Simulation summary

Crystal	Space group	Functional	N(E) within ~0.4 eV of EF [states/eV per atom]	G_Hill [GPa]	Young's modulus E in the Hill approximation [GPa]	VRH Poisson's ratio	Longitudinal wave velocity of the polycrystalline aggregate [km/s]	Polycrystalline shear wave velocity [km/s]
Sr2Ni3	#64	GGA-PBEsol	0.827	28.41	74.12	0.304	4.098	2.173